First-principles data

PBEsol run on lone Al adatom on 1.5% biaxially compressed Cu(110) (remark: not checked against measurements) finished: surface migration energy by the hopping mechanism, easiest direction = 0.249 eV, adatom migration barrier for hopping in the second most favorable direction = 1.173 eV, surface exchange barrier = 0.215 eV
RPBE run on Ni_1 on Pt(111) (remark: the same calculation in r2SCAN+rVV10 missed its lab check on barriers) finished: surface migration energy by the hopping mechanism, easiest direction = 0.217 eV